compound; case; functional; remark; ⟨d⟩ of the stretching bonds [Å]
OH-terminated amorphous SiO2 (4.1 OH nm⁻²); "band of the O-H stretch of hydrogen-bonded OH bonded to Si (the lower in wavenumber of 2 such; one mode per cell) at the reacting site before the step O-H* + Si(nPr)(OMe)3 → O-Si(OMe)3* + C3H8, cell area 1.5 nm²"; DFT (PBEsol); one small patch, and a learned potential made the glass; 1.000